Simulation summary

behierite (TaBO<sub>4</sub>) was studied in r²SCAN, where its quadrupole coupling size (B) equals 0.052 MHz, its highest NQR line (B) equals 0.026 MHz, its field gradient Vzz (O) equals -6.58 ×10²¹ V/m², its field gradient's asymmetry (O) equals 0.96, its quadrupole coupling size (O) equals 4.07 MHz and its highest NQR line (O) equals 1.09 MHz. Within r²SCAN+rVV10, C<sub>18</sub>H<sub>19</sub>NO<sub>2</sub> in P-1 is found to have a distance to the next valence band of 0.09 eV. Cs3 Ge2 I7 in I4/mmm was studied in r²SCAN+rVV10, where its calculated least direct gap with spin-orbit coupling equals 0.79 eV. Within r²SCAN+rVV10, In2 S1 Sn1 in I-42d is found to have an elastic constant (C11) of 57.1 GPa, an elastic constant (C12) of 41.0 GPa, an elastic constant (C13) of 38.2 GPa, an elastic constant (C33) of 64.6 GPa, an elastic constant (C44) of 24.9 GPa and an elastic constant (C66) of 26.7 GPa.